Pca2₁ ZrO2 with 6.25% Ti on the cation sites, (111) film, in-plane biaxial strain +2%, a single quasi-random Zr30Ti2O64 configuration | r2SCAN+rVV10 | average Born effective charge of Ti 5.34 e | average Born effective charge of Zr 5.40 e | average Born effective charge of O -2.70 e
Pca2₁ HfO2 with 6.25% Ti on the cation sites, (001) film, in-plane biaxial strain +1%, a single quasi-random Hf30Ti2O64 configuration | r2SCAN+rVV10 | average Born effective charge of Ti 5.22 e | average Born effective charge of Hf 5.23 e | average Born effective charge of O -2.61 e